First-principles data

- CaLa₆Te₈ (space group I4/mmm), neutral Ca self-interstitial (Caᵢ), 30-atom cell: DFT-LDA density of states within about 0.4 eV of the Fermi level 0.577 states/eV per atom
- LaNiO₃ (space group R-3c), Ti-for-Ni substitution (TiNi), 1 in 8: r²SCAN density of states within about 0.4 eV of the Fermi level 0.074 states/eV per atom, spin polarisation near the Fermi level 82.09 %, net spin moment of the cell 8 μB, largest spin moment on one atom 1.407 μB
- CuMgP₂O₇ (space group C2/c): HSE formation energy -2.28 eV per atom
- HfTi₃Ni₄Ga₂Bi₂ (space group C2): HSE (remark: doubtful) calculated band gap 0.62 eV
- In3Ga3P2Sb4 (space group Cm), Cd substituting for In (site 1 of 3), 1 in 9: r²SCAN density of states within about 0.4 eV of the Fermi level 0.138 states/eV per atom
- Sr₂MgPd₄Si₃ (space group P-4m2), neutral Si self-interstitial (Siᵢ), 40-atom cell: GGA-PBEsol density of states within about 0.4 eV of the Fermi level 0.465 states/eV per atom
- In₄Cu₄Bi₃Sb (space group P-43m): PET-OMat-S (machine-learned potential) highest zone-centre vibration of the computed cell 130.8 cm⁻¹, energy of mixing from InCuSb and InCuBi in the F-43m structure -0.051 meV/atom
- In4GaAs4Sb (space group Imm2), (010) surface, 8.6 Å film: r²SCAN mean distance to the nearest neighbour 2.598 Å, distance between the film's outermost nuclei 7.717 Å, shortest distance between two atoms 2.438 Å
- ordered Si₀.₅Ge₀.₁₂₅Sn₀.₃₇₅ (space group P3m1), neutral Ge antisite on the Si site (GeSi) (site 2 of 4), 32-atom cell, from the pure elements: SevenNet-0 (machine-learned potential) formation energy -0.12 eV
- MnWFeB2 (space group Cmmm): PBEsol+DMFT largest lasting moment of a d shell in the paramagnet 0.895 μB, largest instantaneous moment of a d shell 2.122 μB, mass enhancement of the quasiparticles 2.050
- ordered Mg₀.₂₅Zn₀.₇₅O (space group P2₁/m), (010) surface, 6.0 Å film: HSE electron affinity 3.80 eV
- CuIn6Sb2 (space group P-62m), (10-10) surface, 20.4 Å film: BEEF-vdW (remark: doubtful) density of states within about 0.2 eV of the Fermi level 0.442 states/eV per atom
- Sc₂C (space group P-3m1), Ca-for-Sc substitution (CaSc), 1 in 18: r²SCAN density of states within about 0.4 eV of the Fermi level 0.710 states/eV per atom
- Cu₇Zn₂ (space group P-62m), (10-10) surface, 18.0 Å film: GAM (remark: doubtful: it includes the strain energy of another functional's geometry) surface energy 1.19 J/m²
- CdZn3S3Se (space group Cm): HSE lattice constant a 14.70 Å, lattice constant b 3.954 Å, lattice constant c 6.876 Å, density 4.546 g/cm³, mean distance to the nearest neighbour 2.383 Å, β of the conventional cell 117.8 °
- CaAlB3O7 (space group Cmme), neutral Ca vacancy, 48-atom cell: r²SCAN net spin moment of the cell 2 μB, largest spin moment on one atom 0.188 μB